DFT results

Compound; Space group; Theory; Mean atomic volume [Å^3/atom]
Al3AsS6; R3, rhombohedral; r2SCAN; 24.4